First-principles data

A neutral Fe monovacancy in SrLaFeSnO6 (No. 7) (calculated in a cell of 40 atoms) was studied in DFT-PBEsol (remark: not the ground state; doubtful: two programs disagree under PBEsol), where its cell spin magnetic moment equals 12 μB.